Formula, Case, Method, Mo-Cl distance (bond that the reaction breaks) [Å], Mo-Cl Mayer bond order (bond that the reaction breaks), H-N distance (bond that the reaction breaks) [Å], H-N Mayer bond order (bond that the reaction breaks), Mo-N distance (bond that the reaction forms) [Å], Mo-N Mayer bond order (bond that the reaction forms)
pre-reactive complex of the gas-phase protonolysis reaction MoOCl3 + (CH3)2NNH2 -> MoO(CH3N(CH3)NH)Cl2 + HCl, S = 1/2, ωB97X-D3(BJ), 2.31, 0.92, 1.02, 0.97, 2.29, 0.44